Within ωB97M-V//ωB97X-D3(BJ), loss of CO⁺ from gaseous RhH(CO)⁺ to leave neutral RhH (remark: not checked against measurements) is found to have a dissociation energy at 0 K of 8.03 eV.